Computed values

Q: What does r2SCAN give for TiIr2Ge in I4/mmm?
A: The real relative permittivity (n² − k²) at 633 nm is 16 and the imaginary part of the dielectric constant at a wavelength of 633 nm is 19.

Q: What does r2SCAN give for NiLa2Ge in P21/m?
A: The real relative permittivity (n² − k²) at 633 nm is 3.3 and the imaginary part of the dielectric constant at a wavelength of 633 nm is 16.